DFT results

| Compound | Symmetry | Case | Theory | Remark | Result |
|---|---|---|---|---|---|
| wurtzite AlN | P63mc | Ca on Al's site next to Zr on Al's site, charge +1, spin 1/2, about C1 symmetry, nucleus: Al with 4 N at 1.85 to 1.90 Å, 1.9 Å from the atom with the most spin, the lower in isotropic coupling's size of 2 such | HSE06 | - | aluminum-27 nuclear quadrupole coupling eQV_zz/h 5.95 MHz; quadrupole asymmetry parameter 0.89; N↑ − N↓ in the atom's Voronoi cell -0.004 electrons; net s-electron spin within the atom's projector augmented-wave sphere -0.003 electrons; integrated p spin density inside the atomic PAW sphere -0.006 electrons; atomic d spin population ρ_d (PAW sphere) 0.003 electrons |
| alpha-Al2O3 | - | lanthanum–vacancy complex (La(Al)–V(O)), charge +1, spin 1/2, about C1 symmetry, nucleus: Al with 5 O at 1.78 to 2.00 Å, 2.94 Å from the atom with the most spin | r²SCAN on HSE06 geometries | the sign means little, as η is near 1 | aluminum-27 nuclear quadrupole coupling eQV_zz/h 3.85 MHz |